Crystal, Symmetry, System, Theory, Result
AsSeS, C2/m, -, optB86b-vdW, volume per atom 22.4 Å^3/atom
Fe₂NiS₃, R3̄c, "double counting: fixed, bands: r2scan, kelvin: 600", r2SCAN+DMFT at 600 K with a fixed double counting, "proportion of states on the magnetic ions at the poorer edge of the DMFT band gap, defined as 0 if the gap is absent or set by a broad band 0.00 %; average long-lived magnetic moment of the Fe atoms from DMFT 0.88 Bohr magnetons"
MgAuInS2, P4mm, -, r2SCAN+rVV10, volume per atom 22.2 Å^3/atom
VSiO₃, R3̄, -, r2SCAN+U, volume per atom 9.2 Å^3/atom